First-principles data

| formula | method | E_seg per defect [eV] | excess free volume [Å] |
|---|---|---|---|
| S-doped Cu Σ9(114) GB (tight substitutional site, 2× cell) | PET-MAD (a learned potential) | -0.0978 | 0.409 |